Simulation summary

orthorhombic barium metaniobate (space group Pbam), Re_Nb, site fraction 1/8 / DFT (r2SCAN) (remark: doubtful) / substitution energy: 5.17 eV
TaNbSi2P2 (space group P4mm), As substituting for P (next to 4 Nb, 4 P and 1 Ta), 1 in 16 / r²SCAN+SOC / substitution energy: 0.33 eV
Be2Sn2PAs3 (space group C2), Pb substituting for Sn, 25% Pb / hybrid DFT (HSE06) / length of lattice vector a: 12.49 angstrom / unit-cell parameter b: 5.570 angstrom / c: 5.568 angstrom / average bond length at the dopant site (4 nearest neighbors): 2.656 angstrom / relative change in volume per atom: 1.134 %
(10-10) rhombohedral Sc4Rh2AuCu surface (space group R-3m), 5.3 Å thin film / SOGGA / DOS near E_F (about ±0.2 eV): 0.845 states/eV per atom
(010) orthorhombic BaCaO2 surface (space group Pnma), 9.2 Å thin film / hybrid DFT (HSE06) / theoretical bandgap energy: 2.05 eV
MgAlInSnO6 (space group R3) / DFT (r2SCAN) / Voigt–Reuss–Hill shear modulus: 91.27 GPa / polycrystalline Young's modulus (Hill): 235.6 GPa / c11: 345.5 GPa / c12: 146.4 GPa / c13: 108.5 GPa / c33: 286.1 GPa
NbTi2C3 (space group P-3m1), neutral Ti vacancy, 24-atom cell, from the pure elements / r²SCAN+D3(BJ) / defect formation energy: 8.36 eV
(100) tetragonal Fe8Sn surface (space group I4/mmm), 11.3 Å thin film / DFT (PBEsol) (remark: doubtful) / DOS near E_F (about ±0.2 eV): 1.014 states/eV per atom / degree of spin polarisation around E_F: 2.24 % / highest spin magnetic moment among all atomic sites: 2.878 μ_B
rhombohedral HgB2SnO6 (space group R-3), V_O^{×}, 40-atom cell, chemical potentials of the pure elements / DFT (PBEsol) / defect formation energy: 4.74 eV
hexagonal MoIr3 (space group P63/mmc), Co_Mo, 16.7% Co substitution / optB88-vdW (remark: doubtful: the run may have ended in a false, metastable or unconverged electronic or spin state) / DOS near E_F (about ±0.4 eV): 0.800 states/eV per atom / total spin magnetic moment of the cell: 0.001 μ_B / highest spin magnetic moment among all atomic sites: 0.002 μ_B
(10-10) hexagonal NiNbP2 surface (space group P63/mmc), 11.6 Å thin film / vdW-DF2 / electron work function: 5.21 eV
tetragonal Au5InGe (space group P4/mmm), Zn_In, site fraction 1/4 / hybrid DFT (HSE06) / DOS near E_F (about ±0.4 eV): 0.264 states/eV per atom
Cs2YbCl4 (space group I4/mmm) / DFT (r2SCAN) (remark: 4f levels left out) / theoretical largest gap near E_F: 5.903 eV / theoretical ε(lowest unoccupied) − ε(highest occupied): 5.903 eV
YbCu4Cd (space group F-43m), neutral H interstitial, 24-atom cell / DFT (r2SCAN) / largest atomic shift in the host crystal: 0.196 angstrom
(010) monoclinic Ca3Ga4Al2 surface (space group C2/m), 8.8 Å thin film / hybrid DFT (HSE06) / theoretical bandgap energy: 0.00 eV
tetragonal TiPt2Cu (space group P4/mmm) / optB88-vdW (remark: doubtful: it includes the strain energy of another functional's geometry) / E_f: -0.72 eV/atom